Q: What does harmonic transition-state theory on rev-vdW-DF2 give for the reaction Ir(C2H4)2(acac)* → Ir(C2H4)(acac)* + C2H4* on Ir(211) precovered with 7.7 O per nm² (1.82 nm² cell, acac: acetylacetonate) (remark: this method missed its lab check on clean surfaces' barriers; DFT didn't follow the whole path; may be too fast, as any rise to the separated fragments isn't counted)?
A: The decadic logarithm of the forward rate coefficient in s⁻¹ at 200 °C is 3.7, the decadic logarithm of the forward rate coefficient in s⁻¹ at 300 °C is 5.3, the decadic logarithm of the forward rate coefficient in s⁻¹ at 400 °C is 6.4 and the log10(reaction probability per collision from the gas) at 300 °C, site blocking by the layer ignored is 0.0.

Q: What does rev-vdW-DF2 give for the reaction AlCl* → Al* + Cl* on Al/Rh-terminated RhAl(110) precovered with 4.9 AlCl per nm² (A = 1.01 nm²) (remark: this method missed its lab check on clean surfaces' barriers; the barrier may be too high, as the path starts above the reactants' lowest state)?
A: The activation barrier relative to the adsorbed reactant is 1.80 eV and the ΔΔE_TS (covered − clean, each vs. gas phase) is 0.99 eV.

Q: What does DFT (PBEsol) give for Sn cluster with 5 atoms on Pt(111) (non-reacted adsorption configuration) (remark: the same calculation in r2SCAN+rVV10 missed its lab check)?
A: The E(heaped or upright) − E(flat-lying) is 2.20 eV.

Task: estimate the PBEsol on r²SCAN geometries result for Nb substituting for Zr at the cation-centred (111) coherent twin boundary in zirconium nitride (ZrN) [Fm$\bar{3}$m, No. 225] (remark: not checked against measurements; the reference site may not be converged).
Answer: E$_{seg}$ at the site nearest the fault plane, negative for binding -0.081 eV

Q: What does HSE06 on r²SCAN geometries give for a Zn atom (bonded to 4 O; to 5 O without the defect; 2.62 Å from the defect) at interstitial H (charge -1; as H on metal; nearest metals Zn at 1.6 Å, In at 2.0 Å, Zn at 2.4 Å, Zn at 2.6 Å and Zn at 3.2 Å) in amorphous In-Ga-Zn oxide (In:Ga:Zn = 5:1:6) (remark: such values missed their lab check; a learned potential made the glass; usually not the lowest form at this charge; includes a lasting rearrangement of the glass)?
A: The ⁶⁷Zn NQCC (C_Q) is 15.0 MHz.

Task: estimate the r²SCAN+rVV10//rev-vdW-DF2 result for the Rh(100)-mediated conversion of Rh(acac)(CO)* to Rh(CO)* and acac* (acac: acetylacetonate) (remark: this method puts whole depositions too far uphill).
Answer: ΔE$_{rxn}$ (species adsorbed separately) 0.38 eV

Q: What does ωB97M-V//r²SCAN+rVV10 give for NH2 adsorbed on α-cristobalite SiO2(101) with 4.9 Cl per nm² (coverage 0.61 per nm², reacted: its N on 1 Si, Cl came loose from the slab, and in the surface 1 Si-Cl bond opened) (remark: not checked against measurements; other products may be lower)?
A: The adsorption energy of the reacted state relative to the gas-phase molecule (negative if exothermic) is -0.69 eV.

Q: What does PBEsol on r²SCAN geometries give for yttrium in place of an titanium atom in amorphous TiB$_2$ (averaged over sites) (remark: not checked against measurements; a learned potential made the glass; some hops end in hardly any well; sites were chosen for an easy hop of the host's atom)?
A: The barrier to jump into a neighbouring Ti vacancy is 1.05 eV.

Task: estimate the ωB97X-D3(BJ) result for the gas-phase addition of Si$_2$H$_6$ to Nb((CH$_3$)$_3$CN)(N(CH$_3$)$_2$)3 to give Nb(SiH$_3$NC(CH$_3$)$_3$)(N(CH$_3$)$_2$)3(SiH$_3$) (with Si$_2$H$_6$ as the second reactant).
Answer: molar activation entropy from infinitely separated reactants along the singlet reaction path at 1 bar and 298 K -208.1 J/(mol K) and ZPE(TS) − ΣZPE(isolated reactants) for the singlet path 12.5 kJ mol⁻¹

Q: What does PBEsol on HSE06 geometries give for Tc on Ti's site in tetragonal SrTiO3 [I4/mcm] (charge 0, spin 3/2, about C1 symmetry, nucleus: Tc with 6 O at 1.97 to 2.00 Å, part of the defect and with the most spin) (remark: transition-metal guests' couplings missed their lab check; some of the distortion may be the host's own; the orbital term is left out, and may be large)?
A: The ⁹⁹Tc Fermi-contact hyperfine constant is -201 MHz and the ⁹⁹Tc dipolar hyperfine constant b (A∥ = a + 2b) is 0.70 MHz.

Q: What does TASK give for near-interface N_O in an a-Al$_2$O$_3$/a-InGaZn$_4$O$_7$ stack (z = 0.3 Å into a-Al$_2$O$_3$ (z = 0 at interface 1), bonding neighbors: 1 Al, 1 Ga, 2 Zn) (remark: one site in one model; includes a wider rearrangement of the stack; not converged with the cell's size; the same calculation in HSE06 missed its lab check)?
A: The defect effective U parameter centered on charge state +3 is -0.41 eV, the defect effective U parameter centered on charge state +2 is 0.41 eV, the defect effective U parameter centered on charge state +1 is -0.05 eV and the defect effective U parameter centered on charge state 0 is 0.16 eV.

Task: estimate the DFT (r2SCAN) result for a defect pair of Al replacing Y and N replacing O in cubic yttria [Ia$\bar{3}$, No. 206] (charge -1, C1 symmetry, atom: the defect's Al, with 3 O and 1 N as neighbours).
Answer: maximum eigenvalue of the atom's 3×3 on-site Hessian block (all other atoms frozen) 17.9 eV/Å², second-largest eigenvalue of the single-atom Hessian (all other atoms frozen) 15.3 eV/Å² and smallest eigenvalue of the on-site force-constant matrix with all other atoms held fixed 13.5 eV/Å²